Crystal	Case	Functional	Remark	Oxygen-17 quadrupolar coupling C_Q [MHz]
InGaZnO4 in a low-density amorphous state at 5.24 g/cm³	O atom (bonded to 1 In, 1 Ga and 1 Zn; 3.73 Å from the defect) at an O vacancy (charge +2; the missing O was bonded to 2 Ga and 1 Zn; nearest metals Ga at 2.2 Å, Zn at 2.3 Å, Ga at 2.6 Å, Zn at 3.0 Å and Ga at 3.3 Å)	LAK on r2SCAN geometries	such values missed their lab check; a learned potential made the glass; the structure isn't a minimum in HSE06; includes a lasting rearrangement of the glass	4.99